Computed values

Q: What does GGA-PBEsol give for a (110)-oriented Nb2Cr2CN surface [P4mm, no. 99] (thickness t = 8.6 Å)?
A: The work function is 4.22 eV.

Q: What does GGA-PBE give for a (001)-oriented rutile-type SiO2 surface (thickness t = 4.0 Å)?
A: The electron affinity χ is 5.08 eV.
As measured, SiO2 (amorphous) has an electron affinity of 0.9 eV (300 K, approximate).

Q: What does SevenNet-0 (machine-learned potential) give for Zn4S3O [P-43m, no. 215]?
A: The elastic Debye temperature θD is 331.5 K.

Q: What does rev-vdW-DF2 give for a bismuth-on-titanium substitution in 1T-TiS2 ((0001)-oriented, in-plane biaxial strain of +1%, 1 of 9 sites doped)?
A: The energy of substitution is 4.70 eV.

Q: What does rVV10 give for a free-standing 2D crystal of TiSnSe4 [P2/m, no. 10] (1 monolayer)?
A: The cleavage energy Ecl is 0.40 J m⁻².

Task: estimate the MACE-MPA-0 (machine-learned potential) result for a neutral Ga vacancy (next to 4 P) in Ga2PAs [R3m] (32-atom cell, from the pure elements).
Answer: ΔEf 2.96 eV

Task: estimate the DFT-LDA result for a free-standing 2D crystal of HfZrSeS5 (remark: doubtful).
Answer: electron affinity χ 5.11 eV

Task: estimate the SevenNet-0+D3(BJ) (machine-learned potential) result for a neutral indium interstitial in Sc2YInO6 [R3, no. 146] (40-atom supercell, referenced to the pure elements).
Answer: ΔEf 5.04 eV

Task: estimate the TPSS result for a free-standing 2D crystal of 3R-MoSe2 [R3m, no. 160] (1 monolayer) (remark: doubtful: it includes the strain energy of another functional's geometry).
Answer: formation energy from the elements -0.69 eV per atom

Q: What does PBEsol+D3(BJ) give for a free-standing 2D crystal of GeSSe [P3m1, no. 156] (1 monolayer) (remark: doubtful)?
A: The work function is 5.50 eV.

Task: estimate the PW91 result for a niobium-on-hafnium substitution in FeB-type HfSi (dopant: Nb, 25%).
Answer: density of states within about 0.4 eV of the Fermi energy 0.368 states/eV per atom

Task: estimate the GGA-PBEsol result for an aluminum-on-germanium substitution (site 5 of 5) in Ge5S2Te3 [Cm, no. 8] (dopant: Al, 6.67%).
Answer: calculated energy gap between occupied and unoccupied states 0.000 eV

Task: estimate the GGA-PBEsol result for the (11-20) surface of SiGe [P3m1] (3.9 Å film, hydrogen-capped).
Answer: electron affinity χ 2.91 eV

Task: estimate the PBE+D3(BJ) result for a (11-20)-oriented In3PAsSb surface [P3m1, no. 156] (thickness t = 6.5 Å).
Answer: calculated smallest direct gap 0.591 eV

Q: What does GGA-PBEsol give for a neutral Zn vacancy in InGaZnO4 [R3m] (28-atom cell)?
A: The total spin magnetic moment of the cell is 2 μ_B and the maximum atom-resolved spin moment is 0.406 μ_B.

Task: estimate the PBE+D3 result for In3GaSe3S [Pm] (remark: doubtful: it includes the strain energy of another functional's geometry).
Answer: formation energy from the elements -0.56 eV per atom

Task: estimate the SevenNet-0 (machine-learned potential) result for an aluminum-on-silicon substitution (site 1 of 4) in GeSi2N4 [Pm, no. 6] (1 of 8 replaced).
Answer: energy of substitution 0.93 eV

Q: What does PET-OMat-S (machine-learned potential) give for the neutral aluminum vacancy (next to 10 Al and 2 Cu) in Al2Cu [Pmmm, no. 47] (Al-rich case, periodic cell with 36 atoms)?
A: The ΔEf is 0.34 eV.

Q: What does WC give for GeSi5 [P2/m]?
A: The calculated widest DOS gap near the Fermi level EF is 0.477 eV and the calculated energy gap between occupied and unoccupied states is 0.477 eV.

Q: What does PET-MAD-S 1.6 (machine-learned potential) give for Cu2In2STeSe2 [C2]?
A: The modulus of rigidity (Hill average) is 20.86 GPa, the polycrystalline Young's modulus (Hill) is 55.80 GPa, the max. Γ phonon freq. (computed cell) is 287.1 cm⁻¹ and the mixing energy relative to Cu2In2SSe3 and Cu2In2STe3 in the C2 structure is 4.764 meV atom⁻¹.

Task: estimate the GGA-PBEsol result for Co2FeAl [Fm-3m, no. 225].
Answer: lattice parameter a 5.642 Å, ρ_calc 7.422 g/cc, average nearest-neighbor distance 2.443 Å and shortest interatomic distance 2.443 Å
As measured, it has a = 5.73 Å (Heusler).

Q: What does MACE-MPA-0 (machine-learned potential) give for Li2AuAlAs2 [R3m, no. 160]?
A: The volume per atom is 18.8 Å^3/atom.

Task: estimate the DFT-LDA result for a neutral Ni vacancy (14-fold site) in Ni20B6Sn3 [Fm-3m] (29-atom cell) (remark: doubtful).
Answer: total spin magnetic moment of the cell 0.000 μ_B

Q: What does GFN1-xTB (tight binding) give for Ga2Al3As5 [Imm2, no. 44]?
A: The volume per atom is 22.6 Å^3/atom.